Computed values

## amorphous organosilicate dielectric (SiCOH) containing one -CH3 group per silicon atom (simulated as Si22C22O33H66), one HF molecule, transition state at a single cell's bottleneck: centre to nearest atom of the empty glass 1.32 Å, shortest guest–glass separation H···O 1.54 Å
r2SCAN+rVV10 results
remark: the glass is a bond-switching model; a lower path may be missing
highest harmonic frequency from the guest-only partial Hessian: 3260 cm⁻¹
rigid-host harmonic frequency ω of guest mode 2 (in descending order of frequency): 880 cm⁻¹
harmonic vibrational frequency of the guest's 3rd highest mode with the glass atoms frozen: 750 cm⁻¹
4th largest harmonic wavenumber of the guest species with the host immobilized: 260 cm⁻¹
5th largest harmonic wavenumber of the guest species with the host immobilized: 180 cm⁻¹

## x = 1.5 composition of a-SiOₓ modeled by Si44O66, one H2O molecule, at the transition state in the bottleneck of one simulation cell, within a ring of 6 Si and 6 O, centered 2.13 Å from the nearest atom of the unperturbed glass, shortest contact H···O 1.79 Å
r2SCAN+rVV10 results
remark: the glass is a bond-switching model
highest harmonic frequency from the guest-only partial Hessian: 3810 cm⁻¹
rigid-host harmonic frequency ω of guest mode 2 (in descending order of frequency): 3660 cm⁻¹
harmonic vibrational frequency of the guest's 3rd highest mode with the glass atoms frozen: 1610 cm⁻¹
4th largest harmonic wavenumber of the guest species with the host immobilized: 680 cm⁻¹
5th largest harmonic wavenumber of the guest species with the host immobilized: 410 cm⁻¹
6th largest harmonic wavenumber of the guest species with the host immobilized: 390 cm⁻¹

## hydrogenated amorphous silicon carbide (SiC:H) with 42% H (modelled as Si40C44H60), one CO2 molecule, at one cell's lowest site, centred 2.25 Å from the nearest atom of the undisturbed glass, closest contact O to H 2.35 Å, at rest
r2SCAN+rVV10 results
remark: the glass is a bond-switching model; for the intact gas, which may also react with the glass
highest harmonic frequency from the guest-only partial Hessian: 2400 cm⁻¹
rigid-host harmonic frequency ω of guest mode 2 (in descending order of frequency): 1350 cm⁻¹
harmonic vibrational frequency of the guest's 3rd highest mode with the glass atoms frozen: 630 cm⁻¹
4th largest harmonic wavenumber of the guest species with the host immobilized: 590 cm⁻¹
5th largest harmonic wavenumber of the guest species with the host immobilized: 190 cm⁻¹
6th largest harmonic wavenumber of the guest species with the host immobilized: 170 cm⁻¹

## hydrogenated amorphous SiCN with 21 atomic percent hydrogen (simulated as Si46N32C26H28), one CH4 molecule, static geometry at the minimum-energy site of one simulation cell, centre 2.16 Å from the closest atom of the guest-free glass, closest contact H···H = 1.79 Å
r2SCAN+rVV10 results
remark: the glass is a bond-switching model; for the intact gas, which may also react with the glass
13th largest harmonic wavenumber of the guest species with the host immobilized: 250 cm⁻¹
14th largest harmonic wavenumber of the guest species with the host immobilized: 220 cm⁻¹
15th largest harmonic wavenumber of the guest species with the host immobilized: 190 cm⁻¹

## ZrO2 (amorphous), one N2 molecule, at the transition state in the bottleneck of one simulation cell, within a ring of 6 Zr and 6 O, centered 1.32 Å from the nearest atom of the unperturbed glass, shortest contact N···O 2.09 Å
r2SCAN+rVV10 results
remark: a learned potential made the glass; bonds of the glass change; for the intact gas, which may also react with the glass; a lower path may be missing
highest harmonic frequency from the guest-only partial Hessian: 2400 cm⁻¹
rigid-host harmonic frequency ω of guest mode 2 (in descending order of frequency): 490 cm⁻¹
harmonic vibrational frequency of the guest's 3rd highest mode with the glass atoms frozen: 370 cm⁻¹
4th largest harmonic wavenumber of the guest species with the host immobilized: 340 cm⁻¹
5th largest harmonic wavenumber of the guest species with the host immobilized: 280 cm⁻¹

## hydrogenated amorphous SiCN with 39 atomic percent hydrogen (simulated as Si36N22C28H54), one HF molecule, solute at rest in its lowest-energy site in one amorphous cell, centred 2.25 Å from the nearest atom of the solute-free host, minimum solute–host separation r(H–N) = 1.53 Å
r2SCAN+rVV10 results
remark: the glass is a bond-switching model; for the intact gas, which may also react with the glass
highest harmonic frequency from the guest-only partial Hessian: 2260 cm⁻¹
rigid-host harmonic frequency ω of guest mode 2 (in descending order of frequency): 1140 cm⁻¹
harmonic vibrational frequency of the guest's 3rd highest mode with the glass atoms frozen: 1070 cm⁻¹
4th largest harmonic wavenumber of the guest species with the host immobilized: 270 cm⁻¹
5th largest harmonic wavenumber of the guest species with the host immobilized: 190 cm⁻¹
6th largest harmonic wavenumber of the guest species with the host immobilized: 80 cm⁻¹

## carbon-bridged OSG (SiCOH) with bridging CH2:O = 1:3 (model Si32C16O48H32), one CO molecule, solute at rest in its lowest-energy site in one amorphous cell, centred 2.88 Å from the nearest atom of the solute-free host, minimum solute–host separation r(O–H) = 2.58 Å
r2SCAN+rVV10 results
remark: the glass is a bond-switching model
highest harmonic frequency from the guest-only partial Hessian: 2190 cm⁻¹
rigid-host harmonic frequency ω of guest mode 2 (in descending order of frequency): 110 cm⁻¹
harmonic vibrational frequency of the guest's 3rd highest mode with the glass atoms frozen: 90 cm⁻¹
4th largest harmonic wavenumber of the guest species with the host immobilized: 80 cm⁻¹
5th largest harmonic wavenumber of the guest species with the host immobilized: 50 cm⁻¹

## amorphous Si-O-C network in which 9% of the atoms are C and none are H (model stoichiometry Si42C10O64), one Ar atom, solute at rest in its lowest-energy site in one amorphous cell, centred 3.4 Å from the nearest atom of the solute-free host, minimum solute–host separation r(Ar–O) = 3.41 Å
r2SCAN+rVV10 results
remark: the glass is a bond-switching model
highest harmonic frequency from the guest-only partial Hessian: 40 cm⁻¹
rigid-host harmonic frequency ω of guest mode 2 (in descending order of frequency): 30 cm⁻¹

## Si4O5N2 (amorphous), one NO molecule, solute at rest in its lowest-energy site in one amorphous cell, centred 2.69 Å from the nearest atom of the solute-free host, minimum solute–host separation r(N–O) = 2.72 Å
r2SCAN+rVV10 results
remark: a learned potential made the glass; the search can miss sites where the gas takes an electron or reacts
highest harmonic frequency from the guest-only partial Hessian: 1950 cm⁻¹
rigid-host harmonic frequency ω of guest mode 2 (in descending order of frequency): 210 cm⁻¹
harmonic vibrational frequency of the guest's 3rd highest mode with the glass atoms frozen: 180 cm⁻¹
4th largest harmonic wavenumber of the guest species with the host immobilized: 160 cm⁻¹
5th largest harmonic wavenumber of the guest species with the host immobilized: 90 cm⁻¹
6th largest harmonic wavenumber of the guest species with the host immobilized: 50 cm⁻¹

## amorphous carbon-doped silicon oxide (SiCOH) with a methyl/Si molar ratio of two thirds (represented by Si27C18O45H54), one HF molecule, solute at rest in its lowest-energy site in one amorphous cell, centred 2.12 Å from the nearest atom of the solute-free host, minimum solute–host separation r(H–O) = 1.59 Å
r2SCAN+rVV10 results
remark: the glass is a bond-switching model
highest harmonic frequency from the guest-only partial Hessian: 3320 cm⁻¹
rigid-host harmonic frequency ω of guest mode 2 (in descending order of frequency): 870 cm⁻¹
harmonic vibrational frequency of the guest's 3rd highest mode with the glass atoms frozen: 760 cm⁻¹
4th largest harmonic wavenumber of the guest species with the host immobilized: 210 cm⁻¹
5th largest harmonic wavenumber of the guest species with the host immobilized: 110 cm⁻¹
6th largest harmonic wavenumber of the guest species with the host immobilized: 70 cm⁻¹

## x = 1.75 composition of a-SiOₓ modeled by Si40O70, one Ar atom, solute at rest in its lowest-energy site in one amorphous cell, centred 3.2 Å from the nearest atom of the solute-free host, minimum solute–host separation r(Ar–O) = 3.25 Å
r2SCAN+rVV10 results
remark: the glass is a bond-switching model
highest harmonic frequency from the guest-only partial Hessian: 80 cm⁻¹
rigid-host harmonic frequency ω of guest mode 2 (in descending order of frequency): 50 cm⁻¹
harmonic vibrational frequency of the guest's 3rd highest mode with the glass atoms frozen: 20 cm⁻¹

## amorphous sp² network of BN, one NH3 molecule, at the transition state in the bottleneck of one simulation cell, within a ring of 8 B and 8 N, centered 2.24 Å from the nearest atom of the unperturbed glass, shortest contact H···N 2.07 Å
r2SCAN+rVV10 results
remark: the glass is a bond-switching model; for the intact gas, which may also react with the glass; a lower path may be missing
7th largest harmonic wavenumber of the guest species with the host immobilized: 530 cm⁻¹
8th largest harmonic wavenumber of the guest species with the host immobilized: 470 cm⁻¹
9th largest harmonic wavenumber of the guest species with the host immobilized: 400 cm⁻¹
10th largest harmonic wavenumber of the guest species with the host immobilized: 360 cm⁻¹
11th largest harmonic wavenumber of the guest species with the host immobilized: 300 cm⁻¹

## amorphous silicon nitride with 20 at.% incorporated H (SiN:H, simulated as Si44N62H26), one N2 molecule, solute at rest in its lowest-energy site in one amorphous cell, centred 2.13 Å from the nearest atom of the solute-free host, minimum solute–host separation r(N–H) = 2.11 Å
r2SCAN+rVV10 results
remark: the glass is a bond-switching model; for the intact gas, which may also react with the glass
highest harmonic frequency from the guest-only partial Hessian: 2470 cm⁻¹
rigid-host harmonic frequency ω of guest mode 2 (in descending order of frequency): 230 cm⁻¹
harmonic vibrational frequency of the guest's 3rd highest mode with the glass atoms frozen: 190 cm⁻¹
4th largest harmonic wavenumber of the guest species with the host immobilized: 180 cm⁻¹
5th largest harmonic wavenumber of the guest species with the host immobilized: 120 cm⁻¹
6th largest harmonic wavenumber of the guest species with the host immobilized: 100 cm⁻¹

## BPSG (Si28B6P4O75 model, Si:B:P = 14:3:2), one HF molecule, transition state of the bottleneck hop in one glass model, through a ring of 5 Si, 1 B, 1 P and 7 O, centred 2.23 Å from the closest atom of the undistorted host, tightest contact 1.66 Å from guest H to host O
r2SCAN+rVV10 results
remark: the glass is a bond-switching model; for the intact gas, which may also react with the glass
highest harmonic frequency from the guest-only partial Hessian: 3530 cm⁻¹
rigid-host harmonic frequency ω of guest mode 2 (in descending order of frequency): 790 cm⁻¹
harmonic vibrational frequency of the guest's 3rd highest mode with the glass atoms frozen: 620 cm⁻¹
4th largest harmonic wavenumber of the guest species with the host immobilized: 260 cm⁻¹
5th largest harmonic wavenumber of the guest species with the host immobilized: 200 cm⁻¹

## amorphous SiBCN with 8% H (modelled as Si28B24N54C8H10), one CH4 molecule, at one cell's bottleneck, in a ring of 5 Si, 3 B, 2 C and 6 N atoms, centred 1.58 Å from the nearest atom of the undisturbed glass, closest contact H to B 1.81 Å, at the transition state
r2SCAN+rVV10 results
remark: the glass is a bond-switching model; for the intact gas, which may also react with the glass
highest harmonic frequency from the guest-only partial Hessian: 3230 cm⁻¹
rigid-host harmonic frequency ω of guest mode 2 (in descending order of frequency): 3200 cm⁻¹
harmonic vibrational frequency of the guest's 3rd highest mode with the glass atoms frozen: 3100 cm⁻¹
4th largest harmonic wavenumber of the guest species with the host immobilized: 2970 cm⁻¹
5th largest harmonic wavenumber of the guest species with the host immobilized: 1550 cm⁻¹
6th largest harmonic wavenumber of the guest species with the host immobilized: 1530 cm⁻¹

## amorphous SiOCN with 11% H (modelled as Si40O40N18C10H14), one H2O molecule, at one cell's lowest site, centred 1.97 Å from the nearest atom of the undisturbed glass, closest contact H to O 1.88 Å, at rest
r2SCAN+rVV10 results
remark: the glass is a bond-switching model; for the intact gas, which may also react with the glass
7th largest harmonic wavenumber of the guest species with the host immobilized: 200 cm⁻¹
8th largest harmonic wavenumber of the guest species with the host immobilized: 160 cm⁻¹
9th largest harmonic wavenumber of the guest species with the host immobilized: 100 cm⁻¹